Computed values

Compound; Space group; Case; Method; Remark; Result; experiment
Ba2SrH4(CN2); P4/mbm; -; r²SCAN; -; "shear modulus μ 22 GPa; E-modulus 57 GPa"; -
Ge2Si5H2; Cm; -; r²SCAN+D4; -; "shear modulus μ 20 GPa; E-modulus 46 GPa"; -
CuBe2GaSe4; I-42m; (111) surface; r²SCAN; may be polar; surface formation energy 0.68 J/m2; -
3C-SiC; F-43m; -; r²SCAN+rVV10; -; "Wulff-averaged surface energy 3.50 J/m2; Wulff shape flatness 1; elongation of the equilibrium crystal shape 1; equilibrium morphology sphericity 0.94; energy of formation of a 5 nm nanocrystal -0.035 eV/atom"; SiC (phase not stated): mean surface energy = 2.8 J/m² (ceramic)